Computed values

| Formula | Symmetry | Theory | Electron density-of-states effective mass [m_0] | N_c at 300 K [per cm³] | CB1–CB2 separation [eV] | Hole effective mass [m_0] | m_h* (DOS) [m_0] | N_V (300 K) [per cm³] |
|---|---|---|---|---|---|---|---|---|
| Rb3Cd2SbO6 | C2/m | r2SCAN | 0.32 | 4.6e+18 | 2.89 | 3.9 | 7.5 | 5.1e+20 |